Calculated properties

Crystal & Case & Theory & Remark & Quadrupole coupling C_Q of ¹⁷O [MHz] \\
\hline
InGaZnO$_4$ (amorphous) & O atom (bonded to 2 Ga and 1 Zn at 1.84 to 1.93 Å), defect-free, melt-quenched sample 2 & HSE06 on r2SCAN geometries & such values missed their lab check; a learned potential made the glass & 4.26 \\